First-principles data

- N at the (10-12)[1-210] symmetric tilt grain boundary in hcp Ru, one solute atom per 0.69 nm²: DFT (r2SCAN) (remark: only its sign was checked against measurements) free-surface minus interface segregation energy per solute atom (Rice-Wang, negative = embrittling), with the most stable site on either fracture surface -1.68 eV, segregation-induced change in ideal work of fracture per unit area, solute at its most stable site on either fracture surface -0.39 J/m²
- Zn at the coincidence-site-lattice interface Ru(0001)/bcc Ta(110), 1 solute per 0.76 nm², 6:5 surface unit cell match, twist angle 19.5°, Ta strain 0.2% and -1.8%: DFT (r2SCAN) (remark: this method missed its lab check; an idealized interface, with no sites tried inside the Ta; the conductor would break within itself first) Rice-Wang ΔW_sep per solute, solute retained on the cleaved Ru surface (< 0 embrittling) -0.92 eV, segregation-induced change in ideal work of fracture per unit area, solute ending up on the Ru fracture surface -0.19 J/m²
- N at the coincidence interface of Ir(111) with N-terminated WC-type TaN(0001), one solute atom per 1.02 nm², matched at 16:13 surface cells, rotated by 13.9°, TaN strained by 2.7% and 2.7%: RPBE (remark: the same calculation in r2SCAN missed its lab check; an idealized interface, with no sites tried inside the TaN; the fracture surfaces are metastable) Rice-Wang ΔW_sep per solute, solute retained on the cleaved Ir surface (< 0 embrittling) -2.49 eV
- S segregated at the Σ7 (321)[-111] symmetric tilt grain boundary in fcc Rh, one solute per 0.81 nm² of boundary area: DFT (r2SCAN) (remark: only its sign was checked against measurements; a lower, rearranged form isn't counted; the host has moments that may be an artifact) free-surface minus interface segregation energy per solute atom (Rice-Wang, negative = embrittling), with the solute at its as-cleaved surface site -1.94 eV, change in work of separation per unit area (solute left in its as-cleaved position) -0.38 J/m²
- Cl at a Σ17(530)[001] STGB of bcc Mo, one solute per 0.87 nm² of boundary area: DFT (PBEsol) (remark: only its sign in r2SCAN was checked against measurements) free-surface minus interface segregation energy per solute atom (Rice-Wang, negative = embrittling), with the solute at its as-cleaved surface site -3.84 eV
- copper solute at the Σ11[1-10](113) symmetrical tilt grain boundary in face-centered cubic iridium, one solute per 0.86 nm² of boundary area: DFT (r2SCAN) (remark: only its sign was checked against measurements) free-surface minus interface segregation energy per solute atom (Rice-Wang, negative = embrittling), with the solute at its as-cleaved surface site -0.53 eV, change in work of separation per unit area (solute left in its as-cleaved position) -0.10 J/m²
- Ni at the Cu(111)/TiN(111) coincidence interface with Ti-terminated TiN, solute coverage 1 atom per 0.66 nm², 4:3 coincidence cell, 30° rotation, TiN strained -2.4% and -2.4%: DFT (PBEsol) (remark: the same calculation in r2SCAN missed its lab check; an idealized interface, with no sites tried inside the TiN; the conductor would break within itself first) Rice-Wang ΔW_sep per solute, solute retained on the cleaved TiN surface (< 0 embrittling) 0.52 eV
- ruthenium at the coincidence-lattice interface of copper (111) with the (0001) face of β-phase Si3N4, solute coverage 1 atom per 0.50 nm², 9:1 coincidence cell, 0° rotation, Si3N4 strained -0.3% and -0.3%: DFT (PBEsol) (remark: the same calculation in r2SCAN missed its lab check; an idealized interface, with no sites tried inside the Si3N4; the conductor would break within itself first; the fracture surfaces are metastable) Rice-Wang ΔW_sep per solute, solute retained on the cleaved Cu surface (< 0 embrittling) 0.51 eV